Calculated properties

At the PBEsol on r²SCAN geometries level, Co diffusion via vacancies in NbSi₂ (P6₂22) (replacing silicon, with a silicon-site vacancy as its partner) (remark: not checked against measurements) shows a solute-vacancy binding energy (positive if they attract) of 0.22 eV.

According to optB86b-vdW on r²SCAN geometries, Mn diffusion via vacancies in RhSi (Pnma) (substitutional on the Rh site, paired with a Rh vacancy, b < a < c setting) (remark: not checked against measurements) has a solute-vacancy binding energy (positive if they attract) of 0.13 eV.

At the RPBE on r²SCAN geometries level, Al diffusion via vacancies in HfC (Fm3̄m) (replacing carbon, with a carbon-site vacancy as its partner) (remark: not checked against measurements) shows a solute-vacancy binding energy (positive if they attract) of 0.09 eV.

According to optB86b-vdW on r²SCAN geometries, Zn diffusion via vacancies in VN (P6̄m2) (replacing vanadium, with a vanadium-site vacancy as its partner) (remark: not checked against measurements; a structure wasn't relaxed in its final electronic state) has a solute-vacancy binding energy (positive if they attract) of 0.53 eV.

At the optB86b-vdW on r²SCAN geometries level, Y diffusion via vacancies in CuAl₂ (I4/mcm) (replacing aluminum, with an aluminum-site vacancy as its partner) (remark: not checked against measurements) shows a solute-vacancy binding energy (positive if they attract) of 1.46 eV.

According to r²SCAN, Sn diffusion via vacancies in V₂N (P3̄1m) (replacing vanadium, with a vanadium-site vacancy as its partner) (remark: not checked against measurements; the host rearranges differently round the pair and the lone vacancy) has a solute-vacancy binding energy (positive if they attract) of 1.42 eV.

According to r²SCAN, Sn diffusion via vacancies in OsAl (Pm3̄m) (replacing osmium, with an osmium-site vacancy as its partner) (remark: not checked against measurements) has a solute-vacancy binding energy (positive if they attract) of 0.27 eV.

At the optB86b-vdW on r²SCAN geometries level, Ti diffusion via vacancies in IrSi (Pnma) (substitutional on the Ir site, paired with an Ir vacancy, b < a < c setting) (remark: not checked against measurements) shows a solute-vacancy binding energy (positive if they attract) of 0.23 eV.

At the optB86b-vdW on r²SCAN geometries level, Fe diffusion via vacancies in TaC (Fm3̄m) (replacing carbon, with a carbon-site vacancy as its partner) (remark: not checked against measurements) shows a solute-vacancy binding energy (positive if they attract) of 0.08 eV.

According to RPBE on r²SCAN geometries, Hf diffusion via vacancies in ZrSi₂ (Cmcm) (Zr-site substitution with a V_Zr partner, c < a < b setting) (remark: not checked against measurements) has a solute-vacancy binding energy (positive if they attract) of 0.03 eV.

At the optB86b-vdW on r²SCAN geometries level, Al diffusion via vacancies in NiSi₂ (Fm3̄m) (replacing silicon, with a silicon-site vacancy as its partner) (remark: not checked against measurements) shows a solute-vacancy binding energy (positive if they attract) of -0.08 eV.

According to optB86b-vdW on r²SCAN geometries, Ge diffusion via vacancies in Mo₃Al (Pm3̄n) (initial configuration Ge on Mo site plus V(Mo), ground-state pair has Ge shifted to the Al site) (remark: not checked against measurements; the host rearranges differently round the pair and the lone vacancy) has a solute-vacancy binding energy (positive if they attract) of 1.43 eV.

At the r²SCAN level, Sn migration by the vacancy mechanism in IrO2 (P42/mnm) (on Ir's site, paired with a vacancy of Ir) (remark: not checked against measurements; a structure wasn't relaxed in its final electronic state) shows a solute-vacancy binding energy (positive if they attract) of 0.03 eV.

According to RPBE on r²SCAN geometries, Cu diffusion via vacancies in ScAl (Pm3̄m) (replacing scandium, with a scandium-site vacancy as its partner) (remark: not checked against measurements; may not be converged with the cell's size) has a solute-vacancy binding energy (positive if they attract) of 0.13 eV.

At the RPBE on r²SCAN geometries level, Os diffusion via vacancies in Nb₄N₃ (I4/mmm) (replacing niobium, with a niobium-site vacancy as its partner) (remark: not checked against measurements) shows a solute-vacancy binding energy (positive if they attract) of 0.22 eV.

At the PBEsol on r²SCAN geometries level, Ge migration by the vacancy mechanism in TiTaN2 (I41/amd) (an ordered alloy, on N's site, paired with a vacancy of N) (remark: not checked against measurements) shows a solute-vacancy binding energy (positive if they attract) of 0.72 eV.

According to PBEsol on r²SCAN geometries, Bi diffusion via vacancies in TiSi (Pnma) (replacing silicon, paired with a silicon vacancy, with b < c < a) (remark: not checked against measurements) has a solute-vacancy binding energy (positive if they attract) of 1.28 eV.

According to RPBE on r²SCAN geometries, vanadium diffusion via vacancies in Ta₂N (P3̄1m) (replacing tantalum, with a tantalum-site vacancy as its partner) (remark: not checked against measurements) has a solute-vacancy binding energy (positive if they attract) of 0.17 eV.

At the r²SCAN level, Mg diffusion via vacancies in ZrB₂ (P6/mmm) (replacing zirconium, with a zirconium-site vacancy as its partner) (remark: not checked against measurements; may not be converged with the cell's size) shows a solute-vacancy binding energy (positive if they attract) of -0.33 eV.

According to RPBE on r²SCAN geometries, Al diffusion via vacancies in TaN (P6̄2m) (replacing tantalum, with a tantalum-site vacancy as its partner) (remark: not checked against measurements; may not be converged with the cell's size) has a solute-vacancy binding energy (positive if they attract) of -0.30 eV.

At the RPBE on r²SCAN geometries level, Au diffusion via vacancies in RhAl (Pm3̄m) (replacing aluminum, with an aluminum-site vacancy as its partner) (remark: not checked against measurements) shows a solute-vacancy binding energy (positive if they attract) of -0.11 eV.

According to optB86b-vdW on r²SCAN geometries, Sc diffusion via vacancies in NiAl (Pm3̄m) (replacing aluminum, with an aluminum-site vacancy as its partner) (remark: not checked against measurements; in the lowest pair an atom of Ni has filled the Al vacancy and left its own site empty) has a solute-vacancy binding energy (positive if they attract) of 0.30 eV.

At the optB86b-vdW on r²SCAN geometries level, Si diffusion via vacancies in RuTi (Pm3̄m) (replacing titanium, with a titanium-site vacancy as its partner) (remark: not checked against measurements) shows a solute-vacancy binding energy (positive if they attract) of -0.05 eV.

According to r²SCAN, Ca migration by the vacancy mechanism in NbAl3 (I4/mmm) (on Al's site, paired with a vacancy of Al) (remark: not checked against measurements) has a solute-vacancy binding energy (positive if they attract) of 0.03 eV.